K2Zn6O7 (Pnnm), no spin; DFT (r2SCAN); crystallographic density D_x 4.96 g/cm^3; cohesive energy 3.63 eV/atom
monoclinic B2O9S2 (C2, no. 5); HSE06+D3; calculated band gap 9.3 eV